DFT results

1. otherwise clean silicon (001)-2×1 surface with one antimony atom just beneath the site, reaction H* + H* → H2(g) (recombinative desorption) at the two atoms of one dimer (Si-H and Si-H), 2.36 nm² slab cell: r²SCAN+rVV10 (remark: this method missed its lab check on barriers; a lower path may exist) activation barrier 2.60 eV, reverse barrier (from the adsorbed products) 0.53 eV
2. clean silicon (001) 2×1 surface with one gallium atom just beneath the site, reaction Si2H6(g) → Si2H5* + H* (dissociative adsorption) at the two atoms of one dimer (bare Si and bare Si), 2.36 nm² slab cell: HSE06-D3(BJ)//r²SCAN+rVV10 (remark: r2SCAN+rVV10 missed its lab check on barriers) activation barrier (from the adsorbed state) 0.13 eV, transition-state energy (relative to the separated reactants) -0.65 eV, reverse barrier 2.05 eV, overall barrier (largest rise from any state to a later one) 0.13 eV